| compound | symmetry | case | method | remark | result |
|---|---|---|---|---|---|
| CH3GeNO | Pnma | under 2 GPa | LDA | - | hole effective mass (harmonic mean over directions) 2.395 m0 |
| MgLaLuO4 | Aem2 | under 2 GPa | AM05 | doubtful | hole effective mass (harmonic mean over directions) 1.820 m0 |
| GaB4As3PSb | P1 | +2% biaxial strain in the (100) plane | PBEsol | - | hole effective mass (harmonic mean over directions) 0.229 m0; strain energy Es 10.26 meV/atom; avg. in-plane stress (+ = tension) 5.189 GPa |
| YSc2Al3N6 | Cm | - | r2SCAN | - | hole effective mass (harmonic mean over directions) 0.470 m0 |
| YSc4GaN6 | P2/m | +3% uniaxial strain along [100] | PBEsol | doubtful: the gap is so narrow that the bands may be inverted | hole effective mass (harmonic mean over directions) 0.320 m0 |
| C10H8 | P21/c | - | TASK | doubtful | hole effective mass (harmonic mean over directions) 3.742 m0 |
| C14H16N2Te6 | P-1 | under 4 GPa | LAK | - | hole effective mass (harmonic mean over directions) 1.298 m0 |
| MgAl2O4 spinel | Fd-3m | ε_biax = -1.5% in the (110) plane | HSE06 | doubtful: two programs disagree under PBEsol | hole effective mass (harmonic mean over directions) 1.791 m0 |
| SrPtBr6 | R-3m | - | optB88-vdW | - | hole effective mass (harmonic mean over directions) 1.817 m0 |
| AlSnTe3 | P-31m | - | r²SCAN+D3(BJ) | - | hole effective mass (harmonic mean over directions) 0.531 m0 |
| CaFeOSe | P21 | - | r2SCAN | doubtful | hole effective mass (harmonic mean over directions) 5.884 m0 |
| ScAl6GaN8 | P3m1 | - | LDA | - | hole effective mass (harmonic mean over directions) 0.829 m0 |
| alpha-GeSe | - | +1.5% strain applied along the [010] axis | LDA | doubtful | hole effective mass (harmonic mean over directions) 0.419 m0 |
| C18H4Br4N4S4 | P-1 | - | r²SCAN+D3(BJ) | doubtful | hole effective mass (harmonic mean over directions) 1.756 m0 |
| C6H18B3Cl6N3Ge3 | R3c | - | TM | - | hole effective mass (harmonic mean over directions) 6.202 m0 |
| CsGeO6Br | P312 | - | LDA | doubtful | hole effective mass (harmonic mean over directions) 6.138 m0 |
| MgCdZnSe3 | P63mc | under 6 GPa | GLLB-SC | - | hole effective mass (harmonic mean over directions) 0.530 m0 |
| Rb2ZnCl2Br2 | I4/mmm | - | LDA | - | hole effective mass (harmonic mean over directions) 1.610 m0; shear modulus (VRH average) 7.96 GPa; Hill-averaged Young's modulus 21.79 GPa; elastic constant C11 51.93 GPa; elastic constant C12 16.44 GPa |
| 2H-LiTaS2 | P63/mmc | - | PBEsol | - | hole effective mass (harmonic mean over directions) 0.612 m0 |
| BaAu2HfS4 | I222 | - | r2SCAN | - | hole effective mass (harmonic mean over directions) 0.602 m0 |
| PbZn5Se6 | P3m1 | - | PBEsol | - | hole effective mass (harmonic mean over directions) 0.408 m0 |
| Sc2GaF9 | P-3m1 | -2.4% strain applied along the [0001] axis | r2SCAN | doubtful | hole effective mass (harmonic mean over directions) 3.167 m0 |
| Pb6SSeTe4 | Cm | - | PBEsol | - | hole effective mass (harmonic mean over directions) 0.117 m0 |
| MgCd3Zn2O6 | Cm | - | PBEsol | doubtful: the gap is so narrow that the bands may be inverted | hole effective mass (harmonic mean over directions) 0.237 m0 |